Compound, Symmetry, System, Functional, Remark, Isotropic ²⁹Si hyperfine coupling a [MHz], Axial ²⁹Si hyperfine coupling b (A∥ = a + 2b) [MHz]
4H-SiC, P63mc, "F on C's site next to a vacancy of Si, 4H polytype, charge +1, spin 1, on the hexagonal site of Si and the quasi-cubic site of C, about Cs symmetry, nucleus: Si with 4 C at 1.83 to 1.90 Å, 1.83 Å from the atom with the most spin, mean of 2 alike, the higher in isotropic coupling's size of 2 such", DD-PBE0 on HSE06 geometries, the isotropic part lacks core polarization, 10.1, -0.47
c-Si, -, "Ti at an interstitial site (Ti_i), charge +2, spin 1, about C3v symmetry, nucleus: Si with 4 Si at 2.35 to 2.36 Å, 5.95 Å from the atom with the most spin, mean of 3 alike", DD-PBE0 on HSE06 geometries, the isotropic part lacks core polarization, -4.28, -0.25
α-quartz SiO2, "P3221, No. 154", "substitutional P impurity at the Si site (P_Si), charge 0, spin 1/2, about C2 symmetry, nucleus: Si with 4 O at 1.61 to 1.62 Å, 3.02 Å from the atom with the most spin, mean of 2 alike", HSE06 hybrid DFT, this charge is never the stable one; the isotropic part lacks core polarization, 3.10, -1.09
β-Si3N4, -, "Ti at an interstitial site (Ti_i), charge 0, spin 1, about Ci symmetry, nucleus: Si with 4 N at 1.72 to 1.76 Å, 2.8 Å from the atom with the most spin, mean of 2 alike", r²SCAN on HSE06 geometries, this charge is never the stable one; the isotropic part lacks core polarization, 3.10, -1.27
zinc-blende SiGe, -, "substitutional Cu impurity at the Si site (Cu_Si), an ordered alloy, charge 0, spin 1/2, about Cs symmetry, nucleus: Si with 4 Ge at 2.39 to 2.41 Å, 6.04 Å from the atom with the most spin, mean of 2 alike", DD-PBE0 on HSE06 geometries, "not the lowest state that a search found; not HSE06's ground state; probably depends on the cell's size; a mean over unlike nuclei or directions; sensitive to the k-mesh; rough, as it's sensitive to the k-mesh; the isotropic part lacks core polarization", -8.78, -3.12
Si2N2O, "Cmc21, No. 36", "O-vacancy pair (O_N–V_Si), charge -2, spin 1/2, about C1 symmetry, nucleus: Si with 3 N at 1.64 to 1.77 Å and 1 O at 1.65 Å, 3.08 Å from the atom with the most spin", HSE06 hybrid DFT, the isotropic part lacks core polarization, 10.3, 0.51